First-principles data

Calculations on GeSc2Te4(100) (I-4m2, no. 119) (8.7 Å thick film) with hybrid DFT (HSE06) yield a conduction band minimum below the vacuum level of 3.97 eV.